At the DFT-LDA level, V(Mo)⁰ (next to 8 Ge and 2 Si) in Ge3Mo2Si (#8) (supercell of 36 atoms) shows a density of states within about 0.4 eV of the Fermi energy of 0.208 states/eV per atom.
According to r2SCAN+rVV10, Ga(Ge) (3-fold site) in Co2Ge4Hf3 (#12) (substitution level 1/16) has a spin polarization P close to the Fermi level of -8.08 % and a maximum atom-resolved spin moment of 0.943 μB.
According to DD-RSH-CAM, Al2CO (I-42d) has a theoretical largest Eg near the Fermi energy of 3.317 eV and a theoretical HOMO-LUMO gap of 3.317 eV.
At the EV93 level, Mn substituting for Nb in Nb2GaC MAX phase (P63/mmc) (1 in 16) shows a density of states within about 0.4 eV of the Fermi energy of 0.416 states/eV per atom, a spin polarization P close to the Fermi level of 1.83 %, a total spin magnetic moment of the cell of 2.163 μB and a maximum atom-resolved spin moment of 2.386 μB.
At the r²SCAN level, V(Mg)⁰ (14-fold site) in Mg3Pd4Sb (#166) (supercell of 32 atoms) shows an average outward movement of the atoms coordinating the defect site of -0.014 Å and a displacement d_max of the most displaced host atom of 0.053 Å.
According to DFT-LDA, the BGaMo2 (11-20) surface (#194) (7.7 Å thick film) (remark: doubtful: it includes the strain energy of another functional's geometry) has a surface formation energy of 3.23 J m-2.
According to HSE, Ag2HgS3SnTe (#8) has a volume per atom of 26.9 A^3/atom.
At the HSE level, the MgS2SeZn2 (100) surface (#44) (3.9 Å thick film) shows a theoretical min. direct gap of 3.807 eV.
At the HSE level, FeHgO (C2/m) shows a density of states within about 0.2 eV of the Fermi energy of 0.272 states/eV per atom, a spin polarization P close to the Fermi level of -28.02 % and a maximum atom-resolved spin moment of 3.286 μB.
According to r²SCAN, the NNi2Sn2Sr2 (010) surface (#12) (8.3 Å thick film) has a density of states within about 0.2 eV of the Fermi energy of 0.666 states/eV per atom.
At the HSE level, the Co4Ga3Mg (11-20) surface (#166) (8.1 Å thick film) shows a theoretical electronic band gap of 0.00 eV.
According to BEEF-vdW, V(Pt)⁰ (site 1 of 4) in Cu2MoPt9 (#123) (supercell of 48 atoms) has a density of states within about 0.4 eV of the Fermi energy of 0.985 states/eV per atom.